Computed values

| formula | symmetry | system | theory | remark | result |
|---|---|---|---|---|---|
| isolated Be⁰–Co⁰ atom pair | - | lowest-energy state found, ratio of the interatomic potential to the unscreened nuclear repulsion | scalar-relativistic r2SCAN | not checked against measurements | φ(r = 0.1 Å) 0.501; φ(r = 0.125 Å) 0.438; φ(r = 0.15 Å) 0.385; φ(r = 0.2 Å) 0.296; φ(r = 0.25 Å) 0.228; φ(r = 0.3 Å) 0.177 |
| isolated Sn⁰–Ta⁰ atom pair | - | lowest potential curve found, separated-atom asymptote set to zero | scalar-relativistic Hartree-Fock | not checked against measurements | pair interaction energy at an interatomic distance of 0.9 Å 444.2 eV; pair interaction energy at an interatomic distance of 1 Å 282.6 eV |
| H interstitial in amorphous In-Ga-Zn-O (In:Ga:Zn = 1:3:2) | - | -1 charge state, H–Zn and H–In bond lengths 1.67 and 1.81 Å, shortest H···O distance 2.48 Å | r²SCAN | a learned potential made the glass; this method's wavenumbers just missed their lab check | highest harmonic wavenumber of H 1633 cm-1; Bader charge of H -0.39 e |
| Pd5InP | P4/mmm, tetragonal | r2SCAN lattice parameters and atomic positions | r2SCAN + Boltzmann transport with a constant relaxation time | this method missed its lab check on Hall coefficients for a constant mean free path; a component's sign depends on the scattering that is assumed | ordinary Hall coefficient R_0 at 295 K in a weak field parallel to a (negative for electron-like carriers) 2.32 ×10⁻¹⁰ m³/C; ordinary Hall coefficient R_0 in the low-field limit (T = 295 K, H ∥ c, negative for electrons) 4.50 ×10⁻¹⁰ m³/C; ordinary Hall effect (OHE) coefficient averaged over orientations at 295 K (weak field, negative for electrons) 3.04 ×10⁻¹⁰ m³/C |
| isolated Mg⁰–Al⁰ atom pair | - | lowest-lying electronic state obtained | scalar-relativistic r2SCAN | - | energy of the highest occupied orbital at an internuclear distance of 2.4 Å -3.81 eV; energy of the highest occupied orbital at an internuclear distance of 2.6 Å -3.63 eV |
| h-BN | - | nitrogen-on-boron antisite defect neighboring a hydrogen interstitial defect, at the measured lattice, charge +1, C3v symmetry, local vibrational mode: the only one, mainly a stretch of N-H | r²SCAN | - | harmonic vibrational wavenumber 2906 cm-1; harmonic LVM frequency ω after D-for-H substitution at the defect 2147 cm-1; harmonic wavenumber after ¹⁴N → ¹⁵N isotopic substitution at the defect N atom 2898 cm-1 |
| bare Co(0001) surface | - | ordered monolayer of the sulfonic acid C8H18O3S (R-SO3H → RSO3* + ½ H2, R = octyl), areal density 3.81 nm⁻², 1-molecule supercell | optB88-vdW on rev-vdW-DF2 geometries | not checked against measurements; uncertain by about 0.2 μB | m_spin(coated FM slab) − m_spin(uncoated FM slab) 0.0 μB per molecule |
| free pair of neutral zinc atoms | - | lowest potential curve found, separated-atom asymptote set to zero | scalar-relativistic ωB97M-V | not checked against measurements | pair interaction energy at an interatomic distance of 1.2 Å 40.46 eV; pair interaction energy at an interatomic distance of 1.3 Å 26.38 eV; pair interaction energy at an interatomic distance of 1.4 Å 17.51 eV; pair interaction energy at an interatomic distance of 1.5 Å 11.74 eV; pair interaction energy at an interatomic distance of 1.6 Å 7.970 eV; pair interaction energy at an interatomic distance of 1.8 Å 3.776 eV |
| alpha-Al2O3 | R-3c, rhombohedral | substitutional arsenic impurity at the oxygen site, q = +5, As relaxed off-site to a vacancy–interstitial-like geometry, no electron–phonon scattering, defect density 1e20 cm⁻³ | PBEsol (partly with r2SCAN force constants) + T-matrix and Boltzmann transport | the same calculation in r2SCAN missed its lab check on dopants that give free carriers; the defect's scattering is probably a little low; rough, as an atom is too loosely held to be harmonic | mean defect scattering rate of 2 THz phonons 12 ns⁻¹; mean defect scattering rate of 3 THz phonons 290 ns⁻¹; mean defect scattering rate of 4 THz phonons 220 ns⁻¹; mean defect scattering rate of 6 THz phonons 360 ns⁻¹; mean defect scattering rate of 8 THz phonons 330 ns⁻¹; mean defect scattering rate of 12 THz phonons 320 ns⁻¹ |
| gaseous PdO2 | - | name: palladium dioxide | ωB97M-V//ωB97X-D3(BJ) | not checked against measurements; a ground state's spin is unsure; spin-contaminated; not a one-electron transition, so may not be a spectrum's first strong band | VEA 2.98 eV |
| methylated amorphous SiO2 as a model for SiOCH, with 2.8 Si–CH3 nm⁻² and 1.4 OH nm⁻² | - | RuO4 adsorbed on a full inhibitor layer of butyltrihydroxysilane (bound by Si(nBu)(OH)3 → SiC4H11O3* + H*; 2.8 per nm²), less one molecule per cell,, 1.45 nm² surface unit cell | transition-state theory on HSE06-D3(BJ)//r2SCAN+rVV10 | not checked against measurements; one patch of a glass that a learned potential made; the slab may have a lower form; with estimated vibrations | Arrhenius parameter E_a of molecular desorption at 250 °C 0.71 eV; log10 of the first-order rate constant for molecular desorption in s⁻¹ at 150 °C 6.9; log10 of the first-order rate constant for molecular desorption in s⁻¹ at 250 °C 8.6; log10 of the first-order rate constant for molecular desorption in s⁻¹ at 350 °C 9.7 |
| gaseous Mg(SMe)2⁺ | - | doublet, cation of: bis(methanethiolato)magnesium | ωB97X-D3(BJ) | - | energy of zero-point vibrations 2.108 eV |
| Al at the Σ5 (001) twist grain boundary in fcc Cu | - | 1.56 solute atoms per nm² | r²SCAN | this method missed its lab check | lowest segregation energy E_seg,min with respect to the most stable solute site in bulk Cu (negative if bound) -0.10 eV |
| adsorbed H2 on Rh(211) with preadsorbed H at 15.0 atoms/nm² | - | 1.07 nm² surface supercell | r2SCAN+rVV10//rev-vdW-DF2 | the same calculation in rev-vdW-DF2 missed its lab check on clean surfaces; a pose with a barely broken bond is lower; an adsorbed state may be short-lived; only a state on top of the layer, and a chemisorbed one may have been missed; it may split as it lands; the slab's lower magnetic state isn't used | chemisorption or physisorption energy (negative if bound) -0.06 eV |
| amorphous InGaZnO4 (cooled at 3 K/ps) | - | O atom (neighbours Ga at 1.91 Å (which has 3 O), Ga at 1.99 Å (5 O), Zn at 2.04 Å (4 O), Zn at 2.09 Å (4 O); 2.94 Å from the defect) at an O vacancy (charge +1; the missing O was bonded to 2 Ga and 1 Zn; nearest metals Ga at 1.8 Å, Zn at 2.0 Å, Ga at 2.6 Å, Ga at 3.0 Å and Zn at 3.5 Å) | LAK on r2SCAN geometries | a learned potential made the glass; this form is never the stable one in HSE06 | s-like net spin within the atom's PAW radius 0.005 electrons; p spin population ρ_p inside the atom's PAW sphere 0.044 electrons |
| reaction MoCl(CO)4(g) + e⁻ → MoCl(CO)3⁻(g) + CO⁺(g) + e⁻ | - | - | ωB97M-V//ωB97X-D3(BJ) | not checked against measurements | 0 K thermochemical limit for the reaction 11.95 eV |
| isolated Li⁰–Br⁰ atom pair | - | lowest-energy state found, classical scattering from the repulsive branch, as a function of c.m. collision energy | scalar-relativistic CCSD(T) | not checked against measurements; less sure, as one determinant describes the pair poorly | σ_m at 3000 eV 0.138 Å² |
| Al(N(CH3)2)(EtCp) adsorbed on Al/Ir-terminated IrAl(110) | - | - | rev-vdW-DF2 | - | net QTAIM charge on the adsorbate 0.38 e; ΔΦ upon adsorption (1 adsorbate per 1.79 nm²) -0.75 eV; highest adsorbate normal-mode frequency (harmonic approximation) 3060 cm-1 |
| aqueous GeF3-OGe(OH)3 + HF + H3O⁺ reaction (Ge–O cleavage, GeO2 cluster model) | - | 3 extra explicit H2O, [preassociated etchant] = 1 M, associative mechanism | LC-ωPBE-D3(BJ)/SMD//B3LYP-D4 | this method missed its lab check; in ωB97M-V/SMD it lies below a neighboring minimum, so is no barrier from that side | Gibbs free energy of the first transition state (Ge-O bond formation) relative to the separated reactants at 25 °C 29.5 kJ mol⁻¹; ΔG(TS3, H transfer) vs. separated reactants at 25 °C -39.0 kJ mol⁻¹ |
| NiSi2 | - | densely packed step exposing a triangular microfacet (step B) on the (111) facet, fluorite structure, unreconstructed, terrace ending in a whole Si-Ni-Si layer, one layer high, from the vicinal (331) surface with terraces 7.7 Å wide, third lowest-energy edge termination in PBEsol at midway chemical potentials, whose least coordinated atom is Si with 4 neighbours, with 1 more Si atom per period than the crystal and its terraces would have | r2SCAN+rVV10 on rescaled PBEsol geometries | this method missed its lab check | E_step per period (μ halfway between the pure-element limits) 1009 meV; step energy per unit length at chemical potentials midway between the pure-element limits 265.5 meV/Å; nickel-rich step-edge formation energy per repeat (μ_Ni at its pure-element value) 1281 meV; silicon-rich step-edge formation energy per repeat (μ_Si at its pure-element value) 738 meV |
| reaction of adsorbed RuCl4 with adsorbed SiH3 to form adsorbed RuCl3 and SiH3Cl on CsCl-type RuSi(110) with mixed Ru/Si termination | - | - | harmonic transition-state theory on optB88-vdW//rev-vdW-DF2 | the same calculation in rev-vdW-DF2 missed its lab check on barriers; the saddle is only one stage's, and another may be higher; DFT didn't follow the whole path | base-10 logarithm of the per-site forward rate constant in s⁻¹ at 200 °C and unit coverages 6.6; base-10 logarithm of the per-site forward rate constant in s⁻¹ at 300 °C and unit coverages 7.7; base-10 logarithm of the per-site forward rate constant in s⁻¹ at 400 °C and unit coverages 8.4; base-10 logarithm of the per-site reverse rate constant in s⁻¹ at 300 °C and unit coverages 5.0 |
| NH2/NH-terminated a-Si3N4 (4.3 NH2 nm⁻², 4.3 NH nm⁻²) | - | C atom (in C6O6W; bonded to O and W, and to N of the surface) of reacted W(CO)6 (inserted into a surface Si-N bond), areal coverage of 0.86 per square nanometer | r2SCAN on r2SCAN+rVV10 geometries | one small patch, and a learned potential made the glass; the surface is metastable, as it has a lower form; other products may be lower; less sure, as electrons probably drifted into a level that the hole pulls down | Q_Bader of C (final state, incl. core-hole charge) 0.09 e; Bader electron gain ΔN of the adsorbate in response to core ionization (overestimates the transferred charge) 0.92 |
| vacuum-separated Hf0.5Zr0.5O2 (110) slab containing 6 cation planes and constructed from the nonpolar orthorhombic structure (space group Pbcn) | - | indexing cell: 5.0 × 5.7 × 5.2 Å, cation order: alternating Hf/Zr planes, adsorbates: none | r2SCAN+rVV10 | not checked against measurements | specific surface energy (mean of both faces) 1.8 J m-2; E_rel (reference: bulk monoclinic P21/c) 489.6 meV per cation; E_rel of the parent crystal (reference: bulk monoclinic P21/c) 131.8 meV per cation; magnitude of the vacuum-level step across the film 0.01 eV |
| V_O in a-In-Ga-Zn-O (In:Ga:Zn = 5:1:6) | - | E_F − E_CBM = 0, Δμ = 0 with respect to ½O2 | HSE06 (relaxed in HSE06) | a learned potential made the glass; not checked against measurements | standard deviation over samples of the lowest formation energy plus long-range migration barrier, charge +2 0.30 eV |